DFT results

r2SCAN+rVV10 gives Bi₃Ba₅O₁₁ in Amm2, #38 a net magnetic moment μ of 0.00 μ_B/atom.

r2SCAN+rVV10 gives Sn₂AgTh in I4/mmm, #139 a net magnetic moment μ of 0.00 μ_B/atom.

r2SCAN+rVV10 predicts that PbGeO3 in R-3 has a net magnetic moment μ of 0.00 μ_B/atom.

r²SCAN gives ZrCa₂O₄ in Pbam, #55 a net magnetic moment μ of 0.00 μ_B/atom.

HSE06+D3 gives SiTeS in P21/c a net magnetic moment μ of 0.00 μ_B/atom.

r2SCAN+rVV10 predicts that In4SbTe3 in I4/mmm has a net magnetic moment μ of 0.00 μ_B/atom.

r²SCAN gives GaInMgO₄ in P4₁22, #91 a net magnetic moment μ of 0.00 μ_B/atom.

r2SCANh gives Ca2LaTaO6 in Pc a net magnetic moment μ of 0.00 μ_B/atom.

r²SCAN predicts that Ag₄Mg₂Sr in I4/mmm, #139 has a net magnetic moment μ of 0.00 μ_B/atom.

r2SCAN+U gives BaMn2O(AsO4)2 in C2 (remark: the magnetic order is undecided) a net magnetic moment μ of 0.57 μ_B/atom.

r²SCAN gives beta-RuP₄ a net magnetic moment μ of 0.00 μ_B/atom.

r²SCAN predicts that Sc5SbSe4 in C2/m has a net magnetic moment μ of 0.00 μ_B/atom.

r2SCAN+rVV10 gives SnFe₅ in P3̄m1, #164 a net magnetic moment μ of 2.16 μ_B/atom.

HSE06+D3 gives β-TeO2 in Pbca a net magnetic moment μ of 0.00 μ_B/atom.

r²SCAN gives Be₃Mo in R3̄m, #166 a net magnetic moment μ of 0.00 μ_B/atom.

r²SCAN gives Ni₄Pr₃Ge₄ in Immm, #71 (remark: 4f moments left out) a net magnetic moment μ of 0.00 μ_B/atom.